Computed values

Crystal, Symmetry, System, Functional, Remark, Result
rutile (TiO2), -, "Tc dopant on a Ti site, total magnetization (μB): 0 for q = +3, 1 for q = +2", HISS, depends on the cell's size; this method missed its lab check, charge-state transition level (+3/+2) referenced to the VBM 1.11 eV; charge-state transition level (+3/+2) under the CBM 3.05 eV
Si2CN4, Aea2, In on C's site, DD-RSH-CAM, this method missed its lab check, charge-state transition level (0/-1) referenced to the VBM 2.74 eV; charge-state transition level (0/-1) under the CBM 4.72 eV
ordered Hf0.5Zr0.5O2, "P21, #4", "Re dopant on a Zr site, ordered phase of the alloy", DD-RSH-CAM, "spin-orbit coupling matters here, and is left out; less sure for a partly filled d or f shell; a charge may not be stable", charge-state transition level (+3/+2) referenced to the VBM 2.07 eV; charge-state transition level (+3/+2) under the CBM 4.65 eV; charge-state transition level (+2/+1) referenced to the VBM 2.29 eV; charge-state transition level (+2/+1) under the CBM 4.43 eV
β-Ga2O3, -, "Mo dopant on a Ga site, on Ga bonded to 6 O at 2.00 Å on average, magnetization 1 μB per cell at charge +2 and 2 μB per cell at charge +1", hybrid DFT (HSE06), -, charge-state transition level (+2/+1) referenced to the VBM 2.07 eV; charge-state transition level (+2/+1) under the CBM 2.14 eV
InAl3P4, P-43m, "Ni on Al's site, an ordered alloy", hybrid DFT (HSE06), less sure for a partly filled d or f shell; the host's gap may be too narrow; this method missed its lab check, charge-state transition level (0/-1) referenced to the VBM 0.59 eV; charge-state transition level (0/-1) under the CBM 1.81 eV; charge-state transition level (-1/-2) referenced to the VBM 2.07 eV; charge-state transition level (-1/-2) under the CBM 0.33 eV
cubic ordered Ga0.25Al0.75P, "P-43m, #215", "Cr in an interstitial position, ordered phase of the alloy", hybrid DFT (HSE06), a lower state may be missing; a less sure level; may be too deep; less sure for a partly filled d or f shell; this method missed its lab check, charge-state transition level (+1/0) referenced to the VBM 2.24 eV; charge-state transition level (+1/0) under the CBM 0.07 eV
sapphire (Al2O3), -, "complex formed by a Ge dopant on an Al site and a Mg dopant on an Al site, most stable geometry for each charge state", hybrid DFT (HSE06), not checked against measurements, "charge-state transition level (+1/0) referenced to the VBM 0.21 eV; ∂(ε(+1/0) − E_VBM)/∂P -9 meV/GPa; pressure coefficient of the (+1/0) transition level relative to the conduction band, as depth below the CBM 61 meV/GPa"
zinc-blende ZnS, F-43m, "Ge on Zn's site, net spin 0 μB at charge +2 and 1 μB at charge +1", HISS, this method missed its lab check, charge-state transition level (+2/+1) referenced to the VBM 2.07 eV; charge-state transition level (+2/+1) under the CBM 1.85 eV
free-standing 2H-MoS2 monolayer with an adsorbed C atom, -, -, r2SCAN+rVV10 with spin–orbit coupling, "at one charge the adatom has sunk in, nearly as a split interstitial; the same atoms are lower as another defect; such values missed their lab check", charge-state transition level (+1/0) referenced to the VBM 0.54 eV; charge-state transition level (+1/0) under the CBM 1.19 eV; vacuum-referenced (+1/0) charge transition level -5.58 eV
monoclinic HfO2, "P21/c, #14", "complex formed by a Nb dopant on a Hf site and a Si dopant on a Hf site, overall spin moment 1 μB when the defect charge is 0, 2 μB when it is -1, metastable arrangement when it is 0", HISS, this method missed its lab check, charge-state transition level (0/-1) referenced to the VBM 4.85 eV; charge-state transition level (0/-1) under the CBM 1.72 eV
fluorite CaF2, -, "Y dopant on a Ca site, total magnetization (μB): 0 for q = +1, 1 for q = 0", hybrid DFT (HSE06), one charge is never the lowest (negative U), charge-state transition level (+1/0) referenced to the VBM 8.88 eV; charge-state transition level (+1/0) under the CBM 0.56 eV
free-standing 2H-WTe2 monolayer with an adsorbed F atom, -, -, r2SCAN+rVV10, one charge is never the lowest in HSE06 (negative U); such values missed their lab check, charge-state transition level (+1/0) referenced to the VBM 0.25 eV; charge-state transition level (+1/0) under the CBM 0.93 eV; vacuum-referenced (+1/0) charge transition level -4.63 eV; charge-state transition level (0/-1) referenced to the VBM 0.36 eV; charge-state transition level (0/-1) under the CBM 0.82 eV; vacuum-referenced (0/-1) charge transition level -4.52 eV
tetragonal rutile SnO2, -, "complex formed by an In dopant on a Sn site and a Sb dopant on a Sn site, most stable geometry for each charge state", HSEsol, not checked against measurements, "charge-state transition level (+1/0) referenced to the VBM 0.18 eV; ∂(ε(+1/0) − E_VBM)/∂P -6 meV/GPa; pressure coefficient of the (+1/0) transition level relative to the conduction band, as depth below the CBM 59 meV/GPa"
4H-SiC, -, "complex formed by a Cl dopant on a C site and a Mg dopant on a Si site, most stable geometry for each charge state", hybrid DFT (HSE06), not checked against measurements, "charge-state transition level (0/-1) referenced to the VBM 2.79 eV; ∂(ε(0/-1) − E_VBM)/∂P 7 meV/GPa; pressure coefficient of the (0/-1) transition level relative to the conduction band, as depth below the CBM -4 meV/GPa"
cubic C, "Fd-3m, #227", "substitutional Au dopant, total magnetization (μB): 1 for q = +2, 2 for q = +1", HISS, the spin is unsure; this method missed its lab check, charge-state transition level (+2/+1) referenced to the VBM 0.78 eV; charge-state transition level (+2/+1) under the CBM 5.24 eV
monoclinic ordered Ga0.125Al0.875N, "Cm, #8", "Re dopant on an Al site, atomically ordered alloy, substitution at the 4b Wyckoff site, 4 neighbouring N atoms, average site–N distance 1.89 Å", hybrid DFT (HSE06), "spin-orbit coupling matters here, and is left out; less sure for a partly filled d or f shell; the host's gap may be too narrow", charge-state transition level (+3/+2) referenced to the VBM 0.61 eV; charge-state transition level (+3/+2) under the CBM 4.61 eV; charge-state transition level (+2/+1) referenced to the VBM 2.27 eV; charge-state transition level (+2/+1) under the CBM 2.96 eV; charge-state transition level (+1/0) referenced to the VBM 3.17 eV; charge-state transition level (+1/0) under the CBM 2.06 eV
As on Se's site in free-standing monolayer 1T-HfSe2, -, -, dielectric-dependent range-separated hybrid r2SCAN, "a shallow level, mostly set by the cell's size; depends on the cell's size; one charge is never the lowest in HSE06 (negative U); such values missed their lab check", charge-state transition level (0/-1) referenced to the VBM 0.60 eV; charge-state transition level (0/-1) under the CBM 1.46 eV; vacuum-referenced (0/-1) charge transition level -5.90 eV
an extra Co atom in amorphous Al3O3N, -, mean over cells' lowest sites, PBEsol on r2SCAN geometries, not checked against measurements; a learned potential made the glass, charge-state transition level (+3/+2) referenced to the VBM 0.50 eV; charge-state transition level (+2/+1) referenced to the VBM 0.98 eV; charge-state transition level (+1/0) referenced to the VBM 2.18 eV
interstitial Mn in amorphous HfSiO4, -, "most stable site in each amorphous cell, cell-averaged", HSE06 on r2SCAN geometries, not checked against measurements; a learned potential made the glass; charge or spin leaves the guest in some cells; this method may prefer other sites; inside a band, charge-state transition level (+4/+3) referenced to the VBM -0.06 eV
rhombohedral TiBaO3, "R3m, #160", Pd dopant on a Ti site, hybrid DFT (HSE06), less sure for a partly filled d or f shell; the host's gap is unsure, charge-state transition level (0/-2) referenced to the VBM 1.86 eV; charge-state transition level (0/-2) under the CBM 2.29 eV
zinc-blende CdTe, -, Re dopant on a Cd site, hybrid DFT (HSE06), "spin-orbit coupling matters here, and is left out; less sure for a partly filled d or f shell; a charge may not be stable", charge-state transition level (+2/+1) referenced to the VBM 0.21 eV; charge-state transition level (+2/+1) under the CBM 1.36 eV
A-La2O3, -, "Co dopant on a La site, overall spin moment 3 μB when the defect charge is -1, 2 μB when it is -2, metastable arrangement when it is -2", hybrid DFT (HSE06), it has rearranged away from the named sites, charge-state transition level (-1/-2) referenced to the VBM 4.19 eV; charge-state transition level (-1/-2) under the CBM 1.05 eV
zinc-blende AlAs, -, "Cr dopant on an Al site, total magnetization (μB): 2 for q = +1, 3 for q = 0", DD-r2SCAN, may be a broken-symmetry spin state, charge-state transition level (+1/0) referenced to the VBM 0.48 eV; charge-state transition level (+1/0) under the CBM 1.87 eV
interstitial Rh in amorphous Ge2As3Se5, -, "most stable site in each amorphous cell, cell-averaged", DD-PBE0 on r2SCAN geometries, not checked against measurements; a learned potential made the glass; the guest binds to a flaw of the glass in some cells, charge-state transition level (+3/+1) referenced to the VBM 0.17 eV; charge-state transition level (+1/-1) referenced to the VBM 0.91 eV
Bi3SbTe6, R-3m, "interstitial C, an ordered alloy", DD-RSH-CAM, "a lower state may be missing; spin-orbit coupling matters here, and is left out; a charge may not be stable; this method missed its lab check", charge-state transition level (+4/+1) referenced to the VBM 0.07 eV; charge-state transition level (+4/+1) under the CBM 0.49 eV
cubic ordered Ga0.75Al0.25P, "P-43m, #215", "Cl dopant on a P site, ordered phase of the alloy", hybrid DFT (HSE06), may be too deep; a charge may not be stable; a less sure level, charge-state transition level (+2/+1) referenced to the VBM 1.61 eV; charge-state transition level (+2/+1) under the CBM 0.67 eV; charge-state transition level (+1/0) referenced to the VBM 1.66 eV; charge-state transition level (+1/0) under the CBM 0.63 eV
zinc-blende GaP, "F-43m, #216", "Sn dopant on a P site, total magnetization (μB): 1 for q = 0, 0 for q = -1", DD-r2SCAN, -, charge-state transition level (0/-1) referenced to the VBM 0.59 eV; charge-state transition level (0/-1) under the CBM 1.76 eV
Dy2O3, Ia-3, interstitial Au, G₀W₀@r2SCAN + r2SCAN relaxation energies, "a lower state may be missing; spin-orbit coupling matters here, and is left out; less sure for a partly filled d or f shell; the carriers may be the host's own; the host's gap may be too narrow; not converged with the cell's size; not checked against measurements", charge-state transition level (+1/-1) referenced to the VBM 3.39 eV
rhombohedral GaInZnO4, "R3m, #160", K dopant on a Zn site, hybrid DFT (HSE06), the carriers may be the host's own; a charge may not be stable; the host's gap may be too narrow; not checked against measurements, charge-state transition level (+1/0) referenced to the VBM 0.42 eV; charge-state transition level (+1/0) under the CBM 2.64 eV
bixbyite In2O3, "Ia-3, #206", "Mg dopant on an In site, Wyckoff 24d, CN = 6 (O), d_avg = 2.19 Å", hybrid DFT (HSE06), the host's gap may be too narrow; not checked against measurements, charge-state transition level (+1/-1) referenced to the VBM 1.22 eV; charge-state transition level (+1/-1) under the CBM 1.39 eV
zinc-blende CdS, -, Sc dopant on a Cd site, DD-RSH-CAM + a hydrogenic model with r2SCAN's band mass, less sure for a partly filled d or f shell; this method missed its lab check, charge-state transition level (+1/0) referenced to the VBM 2.65 eV; charge-state transition level (+1/0) under the CBM 0.03 eV
monoclinic As2Se3, P21/c, "I on Se's site, on the 4e site with 2 As neighbours at a mean 2.43 Å", hybrid DFT (HSE06), a charge may not be stable; this method missed its lab check, charge-state transition level (+1/0) referenced to the VBM 1.16 eV; charge-state transition level (+1/0) under the CBM 0.87 eV; charge-state transition level (0/-1) referenced to the VBM 1.71 eV; charge-state transition level (0/-1) under the CBM 0.32 eV